Simulation summary

Crystal  Symmetry  System  Method  Remark  Result
C  Fd-3m  B on C's site next to Mg on C's site, charge +1, spin 1, about C3v symmetry, nucleus: C with 3 C at 1.48 to 1.50 Å and 1 Mg at 1.92 Å, with the most spin, mean of 3 alike  PBEsol on HSE06 geometries  -  isotropic ¹³C hyperfine coupling constant 23.8 MHz; axial component b of the carbon-13 hyperfine tensor (A∥ = a + 2b) 21.2 MHz; spin density integrated over the atom's Voronoi cell 0.354 electrons
Dy2O3  Ia-3  Cu on Dy's site, on the 8a site with 6 O neighbours at a mean 2.28 Å  G0W0 from r2SCAN + r2SCAN relaxation energies  less sure for a partly filled d or f shell; the host's gap may be too narrow; not converged with the cell's size; not checked against measurements  charge-state transition level (-/2-) referenced to the VBM 3.55 eV
hexagonal GaN  -  Sc-on-Ga substitution next to a Li-on-Ga substitution, N↑ − N↓ equivalent to 2 μB at q = 0 and 1 μB at q = -1  HISS  the spin is unsure  configuration-coordinate difference ΔQ between the q = 0 and q = -1 equilibrium geometries 1.90 amu^½ Å; maximum atomic displacement between charge states 0 and -1 0.19 Å
Si(111) surface with each topmost Si atom capped by a single OH  -  etch step (*Si)3Si(OH) + H2O(g) + H2O(g) → (*Si)2Si(OH)2 + *SiH + H2O(g) (H2O breaking the Si-Si back bond, with a second H2O as the proton's relay), simulation cell of 1.15 nm²  r2SCAN+rVV10  -  outward surface dipole change per cell from before to after the step, with any gas-phase product removed -0.16 e Å
α-AlF3(01-12) at its sixfold-coordinated site  -  ligand transfer F* + SnCl4 → Cl* + SnFCl3, which hands Cl to a top Al atom (originally bonded to 6 F), surface area of 1.92 nm² per cell  HSE06-D3(BJ)//r2SCAN+rVV10  r2SCAN+rVV10 missed its lab check on barriers; a higher saddle may lie on the way; a lower path may exist; the saddle may be that of another motion  activation energy from the adsorbed state 1.24 eV; ETS relative to the separated reactants -0.05 eV; reverse barrier from the adsorbed products 1.18 eV; overall activation barrier including product desorption (maximum energy increase from any state to a subsequent one) 1.97 eV
α-quartz GeO2  P3121  Al on Ge's site next to interstitial H, charge 0, C1 symmetry, local vibrational mode: the 4th highest of 6, in a phonon gap  r²SCAN  its lab check passed, but had no case like this  harmonic vibrational wavenumber 656 cm⁻¹; harmonic wavenumber after ¹⁶O → ¹⁸O isotopic substitution of one oxygen atom 0.98 Å from the defect's hydrogen 633 cm⁻¹
wurtzite AlN with 8.33% Zn and 8.33% Ti on the cation sublattice  -  (0001) film biaxially strained by -2%, one Al40Zn4Ti4N48 SQS, P reversal in 48 f.u., lowest path found, path unconstrained  DFT-LDA  not checked against measurements  ferroelectric switching energy barrier 92.8 meV per formula unit
reaction Ru(CH2CHCHCH2)(PhEt)* → Ru(CH2CHCHCH2)* + PhEt* on Ru(10-15) precovered with 11.8 H per nm²  -  1.69 nm² cell, PhEt: ethylbenzene  harmonic transition-state theory on rev-vdW-DF2  this method missed its lab check on clean surfaces' barriers; an adsorbate's ring lies on the surface, and has nearly left its metal; may be too fast, as any rise to the separated fragments isn't counted  log10 of the forward rate constant in s⁻¹ at 200 °C 11.2; log10 of the forward rate constant in s⁻¹ at 300 °C 11.6; log10 of the forward rate constant in s⁻¹ at 400 °C 11.8